TaMo (Cmmm)
functional: DFT-LDA
ΔHf: -0.11 eV/atom

Ti3Co3Ge2Si (P-62m), (0001)-plane biaxial strain: -1%
functional: DFT (PBE)
calculated band gap: 0.00 eV

Ti7NbC4 (R3m)
functional: DFT (PBE)
density of states N(E) averaged over approximately EF ± 0.4 eV: 0.568 states/eV per atom

In3ScO6 (R32)
functional: DFT (PBE)
calculated density: 6.219 g cm⁻³
average nearest-neighbor distance: 2.127 Å
cell length a: 5.522 Å
unit-cell parameter c: 29.45 Å